the reaction H₃PO₄ + In(OH)₂(OInF₂(H₂O))(H₂O) → P(O)(OH)₂(OInF₂(H₂O)) + In(OH)₃(H₂O) in water (1 M undissociated species in pure water, implicit solvent only) was studied in ωB97M-V/C-PCM//B3LYP-D4 (remark: checked against only a few measurements), where its reaction free energy at 25 °C equals 9.4 kJ/mol. Within PBE0-D3(BJ)/SMD//B3LYP-D4, the aqueous reaction HF + Si(OH)2(CF3)(OSiH3) → SiH3(OH) + SiF(OH)2(CF3) (undissociated molecules at 1 mol/L in pure water, no explicit solvent) (remark: checked against only a few measurements; the continuum hydrates HF too weakly) is found to have a reaction free energy at 25 °C of -18.9 kJ/mol. HF + Ga(OH)₂(NHGaF₂(H₂O))(H₂O) = Ga(OH)₂(NH₂)(H₂O) + GaF₃(H₂O) (aqueous, left to right) (1 M undissociated species in pure water, implicit solvent only) was studied in LC-ωPBE-D3(BJ)/SMD//B3LYP-D4 (remark: checked against only a few measurements; the continuum hydrates HF too weakly), where its reaction free energy at 25 °C equals -32.1 kJ/mol. Within r²SCAN-D4/SMD//B3LYP-D4, the conversion of NH₂OH and SiH(OH)₂(SiH₃) to Si(OH)₂(ONH₂)(SiH₃) and H₂ in an aqueous medium (1 M undissociated species in pure water, implicit solvent only) (remark: checked against only a few measurements) is found to have a reaction free energy at 25 °C of -86.1 kJ/mol. Within ωB97M-V/C-PCM//B3LYP-D4, the conversion of Br₂ and AlCl₂(SbH₂)(H₂O) to SbH₂Br and AlBrCl₂(H₂O) in an aqueous medium (1 M undissociated species in pure water, implicit solvent only) (remark: checked against only a few measurements) is found to have a reaction free energy at 25 °C of -283.2 kJ/mol. Within r²SCAN-D4/SMD//B3LYP-D4, the aqueous reaction H3PO4 + Zr(OH)3(OZrF(OH)2) → ZrF(OH)2(OP(O)(OH)2) + Zr(OH)4 (undissociated molecules at 1 mol/L in pure water, no explicit solvent) (remark: checked against only a few measurements) is found to have a reaction free energy at 25 °C of -9.2 kJ/mol. the conversion of H₂O and Zr(OH)(OSiH₃)₃ to SiH₃(OH) and Zr(OH)₂(OSiH₃)₂ in an aqueous medium (1 M undissociated species in pure water, implicit solvent only) was studied in DLPNO-CCSD(T)/CBS//B3LYP-D4 plus ωB97M-V/SMD solvation (remark: checked against only a few measurements), where its reaction free energy at 25 °C equals 22.2 kJ/mol. Within ωB97M-V/C-PCM//B3LYP-D4, the conversion of SiF₂(NH₂)(NHSiH₃) and H₂O₂ to SiH₃(NH₂) and SiF₂(NH₂)(OOH) in an aqueous medium (1 M undissociated species in pure water, implicit solvent only) (remark: checked against only a few measurements) is found to have a reaction free energy at 25 °C of -7.5 kJ/mol.